[LDA] (11-20) AlB2-type ScZn2 surface, film 10.7 angstroms in thickness: vacuum work function = 4.41 eV